Simulation summary

| crystal | symmetry | functional | remark | net moment [μB/atom] |
|---|---|---|---|---|
| Li7U2N6 | Cmmm | r2SCAN | - | 0.00 |
| Cs4Ag3SrF12 | Im-3 | PBE | - | 0.05 |
| Lu3Ga2B3O12 | Ia-3d | PBE0 | - | 0.00 |
| Fe2BaO4 | #190 | r2SCAN+U | - | 0.00 |
| CaB2C6 | F222 | r2SCAN | - | 0.00 |
| GaP | P6422 | r2SCAN | - | 0.00 |
| MoVGaO7 | #1 | PBE | - | 0.00 |
| FeLi2KO3 | #63 | r2SCAN | - | 0.00 |
| Rb2TeO4 | I-4 | r2SCAN | - | 0.00 |
| Co2VMg | #225 | r2SCAN | - | 0.00 |
| LiGeIrO4 | #74 | r2SCAN | - | 0.00 |
| Cs2PtSe4 | C2/m | r2SCAN+rVV10 | - | 0.00 |
| Mn3Tl2F12 | #166 | r2SCAN+U | the magnetic order is undecided | 0.65 |
| Zr3Mn2Si3 | Cmcm | r2SCAN | - | 0.00 |
| PtAsS | P213 | r2SCAN | - | 0.00 |
| GaCa6N5 | #193 | r2SCANh | - | 0.00 |
| Tl3CdCs | #119 | r2SCAN | - | 0.00 |
| IrCo2VH | #131 | r2SCAN | - | 0.18 |
| SnBiRb4I3 | #160 | r2SCAN+rVV10 | - | 0.00 |
| RhFeSr2O6 | #139 | r2SCAN | - | 0.60 |
| Pb2K2O3 | #199 | r2SCAN | - | 0.00 |
| MnLaC2 | #26 | r2SCAN | - | 0.59 |
| Cu2BaO2 | #164 | r2SCAN | - | 0.00 |
| WNa4O5 | #12 | PBE | - | 0.00 |